DFT (r2SCAN) run on TaCrSi (space group Pnma) finished: bulk modulus K = 186 GPa